Within r2SCAN, Al2Si3Sr2 in C2/m is found to have an interband imaginary permittivity ε″ at 0.5 eV of 14, an interband imaginary permittivity ε″ at 0.75 eV of 7.6, an interband imaginary permittivity ε″ at 1 eV of 6.2, an interband imaginary permittivity ε″ at 1.25 eV of 6.7, an interband imaginary permittivity ε″ at 1.5 eV of 8.8 and an interband imaginary permittivity ε″ at 2 eV of 13.